Calculated properties

Si vacancy near the SiO2/4H-SiC interface on the polar faces (model 4), 1.3 Å deep in 4H-SiC from interface 2, SiO2 on the (000-1) C face, 4-fold C-coordinated site
functional: r2SCAN
remark: one site in one model; the defect moves or rebonds away from this site; includes a wider rearrangement of the stack; its rebonding leaves an atom further out short of a bond; the same calculation in HSE06 missed its lab check
effective correlation energy U (charge -1): 1.23 eV

interstitial-type O defect near the boundary of non-crystalline Al2O3 on non-crystalline SiO2, on the a-Al2O3 side, 5.5 Å from interface 2, bonds: 1 O at charge +2, 2 Al at charge -2
functional: HSE06
remark: one site in one model; includes a wider rearrangement of the stack; not converged with the cell's size; an unsure charge correction; this method missed its lab check
effective correlation energy U (charge +1): 1.31 eV

In_P point defect near the interface of a coherent In0.5Ga0.5As epilayer on InP(001), 5.2 Å from interface 1 on the InP side, site with 4 In neighbors
functional: HISS
remark: one site in one model; not converged with the cell's size; the same calculation in HSE06 missed its lab check
effective correlation energy U (charge +1): 0.48 eV

V_Si near the interface of HfO2-capped SiO2 on Si0.75Ge0.25(001) strained to Si, 3.1 Å deep in Si0.75Ge0.25, measured from interface 4 (lower (001) face of Si0.75Ge0.25 against SiO2), 2 Ge + 2 Si neighbours
functional: HSE06
remark: one site in one model; a nearby site is lower; a lower state of another sort isn't counted; not converged with the cell's size; this method missed its lab check
effective correlation energy U (charge 0): 0.38 eV
effective correlation energy U (charge -1): 0.32 eV

N_O near the a-SiO2/a-InGaZnO4 interface, distance to interface 1 = 5.5 Å, in a-SiO2, Si coordination number 2
functional: HSE06
remark: one site in one model; this method missed its lab check
effective correlation energy U (charge 0): 1.73 eV

N_O near the a-HfO2/a-InGa3Zn2O8 interface, interface 1, depth 2.3 Å into a-InGa3Zn2O8, CN(Ga) = 2, CN(In) = 1
functional: r2SCAN
remark: one site in one model; includes a wider rearrangement of the stack; not converged with the cell's size; its depth differs with its charge; the same calculation in HSE06 missed its lab check
effective correlation energy U (charge +4): 1.31 eV
effective correlation energy U (charge +3): -0.08 eV

a-La2O3/a-HfO2 interface with a nearby oxygen vacancy, interface 2, depth 1.5 Å into a-La2O3, CN(Hf) = 1, CN(La) = 2
functional: TASK
remark: one site in one model; a lower structure may be missing; the same calculation in HSE06 missed its lab check
effective correlation energy U (charge +1): 0.57 eV

O interstitial defect in the vicinity of the monoclinic HfO2(001)/a-SiO2 interface, on the a-SiO2 side, 5.4 Å from interface 2, bonds to Si: 2 at charge 0, 2 at charge -2
functional: r2SCAN
remark: one site in one model; the defect moves or rebonds away from this site; not converged with the cell's size; the same calculation in HSE06 missed its lab check
effective correlation energy U (charge -1): -0.53 eV

H interstitial in the interfacial region of amorphous SiO2 on the (-201) surface of β-Ga2O3, on the a-SiO2 side, 1.5 Å from interface 2, bonds: 1 O at charge +1, 1 Ga at charge -1
functional: HISS
remark: one site in one model; the H stays a proton, with its electrons on the stack's own atoms; the same calculation in HSE06 missed its lab check
effective correlation energy U (charge 0): -1.75 eV

an In vacancy near the interface of Al2O3 on In-terminated InP(001), 6.5 Å into the InP from interface 1, the upper cation-terminated (001) face of InP against Al2O3, at a site bonded to 4 P
functional: HISS
remark: one site in one model; the defect moves or rebonds away from this site; the same calculation in HSE06 missed its lab check
effective correlation energy U (charge -1): -0.74 eV
effective correlation energy U (charge -2): 0.48 eV

O_i in a-Ga-Zn-O (Ga:Zn = 1:2), at a site where it rests at charge 0 as a peroxide ion, with O bonded to Zn at 1.97 Å, Zn at 2.04 Å, Zn at 2.20 Å, and O bonded to Zn at 2.01 Å, Ga at 2.20 Å, Zn at 2.50 Å
functional: HISS
remark: a learned potential made the glass; not checked against measurements, and a related check on crystals missed; a single hole may be bound too weakly; one site in one model
effective correlation energy U: -0.85 eV

N on O's site near the interface of amorphous Al2O3 on amorphous InGaZnO4, 1.8 Å into the amorphous InGaZnO4 from interface 2, at a site bonded to 2 In + 2 Zn
functional: HISS
remark: one site in one model; includes a wider rearrangement of the stack; not converged with the cell's size; the same calculation in HSE06 missed its lab check
effective correlation energy U (charge +1): -0.13 eV